Simulation summary

With harmonic transition-state theory on rev-vdW-DF2, we obtain for the surface reaction Al(CH3)I2_ads → AlI2_ads + CH3_ads on Al3Ta(110), Al termination (remark: this method missed its lab check on barriers; the saddle has no imaginary mode on a rigid slab) a log10 k_fwd (s⁻¹) at 200 °C of 5.6, a log10 k_fwd (s⁻¹) at 300 °C of 6.8, a log10 k_fwd (s⁻¹) at 400 °C of 7.6, a log10 of the backward rate constant in site⁻¹ s⁻¹ at 300 °C and unit coverages of 10.1 and a reactive sticking coefficient at 300 °C (log10) of 0.0.
Calculations on the surface reaction MoF6(ads) + AlH2(ads) → MoF5(ads) + AlH2F(ads) on Mo(110) with harmonic transition-state theory on r²SCAN+rVV10//rev-vdW-DF2 (remark: the same calculation in rev-vdW-DF2 missed its lab check on barriers; an adsorbed state has a lower form, perhaps behind a barrier; a lower path, on which other bonds change too, may exist; only an estimate, as no saddle converged) yield a log10(k_f/s⁻¹) at 200 °C, per site at unit coverages of 10.4, a log10(k_f/s⁻¹) at 300 °C, per site at unit coverages of 10.7 and a log10(k_f/s⁻¹) at 400 °C, per site at unit coverages of 10.9.